{"compound": "TiSn2Pt2Se10", "space_group": "No. 156", "system": "neutral Sn-site vacancy (site 1 of 2), 45-atom host supercell, chemical potentials taken from the elemental phases", "method": "SOGGA", "remark": "doubtful: it includes the strain energy of another functional's geometry", "E_form [eV]": 2.88}
{"compound": "TaMoN", "space_group": "P4/nmm", "method": "PET-MAD-S 1.6 (machine-learned potential)", "ΔH_f [eV atom⁻¹]": -0.89}
{"compound": "Hf2MoRu(110)", "space_group": "No. 123", "system": "film thickness 11.4 Å", "method": "DFT-HSE06", "electronic DOS in a window of about ±0.2 eV centered on the Fermi energy [states/eV per atom]": 0.864}
{"compound": "Ti4NbVSi4", "space_group": "No. 83", "method": "DFT-r2SCAN", "mass density [g/cm³]": 4.979, "average nearest-neighbor distance ⟨d_NN⟩ [Å]": 2.481, "unit-cell parameter a [Å]": 6.582, "unit-cell parameter c [Å]": 3.446, "average distance d_avg from Nb to the 4 nearest atoms [Å]": 2.627, "average distance d_avg from V to the 4 nearest atoms [Å]": 2.557}
{"compound": "spinel Mg2VO4", "method": "DFT-r2SCAN", "unit-cell parameter a [Å]": 8.327, "measured": "a = 8.386 Å (spinel)"}
{"compound": "Ti2Ag", "space_group": "No. 139", "system": "Cd incorporated on the Ti sublattice, with 25% cadmium", "method": "HSEsol", "electronic DOS in a window of about ±0.4 eV centered on the Fermi energy [states/eV per atom]": 0.586}
{"compound": "Ta12Cr", "space_group": "R-3m", "system": "(10-11) surface, 13.8 Å film", "method": "r2SCAN+SOC", "remark": "doubtful: it includes the strain energy of another functional's geometry", "specific surface energy [J m-2]": 2.61}
{"compound": "Y3In3ZrTe8", "space_group": "R-3m", "system": "neutral Zr-on-In antisite, 30-atom cell", "method": "MS0", "remark": "doubtful: the moment doesn't fit the electron count, so bands are partly filled on this k-mesh", "calculated energy gap between occupied and unoccupied states [eV]": 0.000}